Computed values

Formula & Symmetry & Method & Mean atomic volume [Å³/atom] \\
\hline
PSI3 & P2_1/m, monoclinic & r2SCAN+D4 & 42.8 \\